DFT results

WC gives an ultrathin sheet of Mo₃Te₂Se₄ a VBM depth below vacuum of 5.14 eV.